According to SG4, AgSnBi (Fddd, orthorhombic) (on the lattice of AuSnBi) has a density of states within about 0.4 eV of the Fermi level of 0.413 states/eV per atom.

At the HSE06 level, HfFe2Pd9 (P4/mmm, tetragonal) shows a density of states within about 0.4 eV of the Fermi level of 0.318 states/eV per atom, a spin polarisation near the Fermi level of -15.76 % and a largest spin moment on one atom of 3.884 μB.

According to PBEsol, FeCoPd4Ni5 (Cm) (-1.5% biaxial strain in the (001) plane) has a density of states within about 0.4 eV of the Fermi level of 1.121 states/eV per atom, a spin polarisation near the Fermi level of -55.22 %, a largest spin moment on one atom of 2.902 μB, an energy relative to the unstrained cell of 5.483 meV/atom and a mean in-plane stress, positive in tension of -4.899 GPa.

According to r2SCAN, MgRh4ZnGa2 (I-4m2, tetragonal) has a density of states within about 0.4 eV of the Fermi level of 0.287 states/eV per atom and an energy relative to the P4/mmm order with 100% unlike pairs of 8.776 meV/atom.